Crystal, Symmetry, Case, Method, Remark, Result
K2Cu3Ge5O14, No. 2, -, DFT-r2SCAN, -, largest spin moment on one atom 0.690 μB
Sc2SiSe, No. 166, -, DFT (LDA), -, density of states within about 0.2 eV of the Fermi level 0.260 states/eV per atom; mean Fermi velocity 4.823 10⁵ m/s
Sn2Si9C, No. 156, "neutral Sn vacancy (next to 4 Si), 36-site supercell, all Δμ = 0 relative to the elemental phases", DFT (LDA), -, defect formation energy 1.2 eV
Rb3NbSe3Te, No. 160, "neutral Nb-on-Te antisite, 32-site supercell", DFT-HSE06, -, mean outward shift of the defect site's first shell of neighbours 0.239 Å; largest shift of a host atom 0.239 Å
YNbSe4, No. 88, -, DFT (LDA), doubtful: the gap is so narrow that the bands may be inverted, mean electron mass 1.07 m_e
HfGeO4, I41/a, "Br substituting for O, 1 in 16", BEEF-vdW, -, theoretical widest gap near the Fermi level 1.803 eV; theoretical gap between filled and empty levels 0.157 eV
RuTlF6, No. 148, "substitutional Ti impurity at the Ru site, 1-in-4 replacement", MS0, -, net spin moment of the cell 8 μB; largest spin moment on one atom 2.095 μB
Y2Sb, No. 129, "(100) slab, 8.8 Å thick", DFT-HSE06, -, density of states within about 0.2 eV of the Fermi level 0.928 states/eV per atom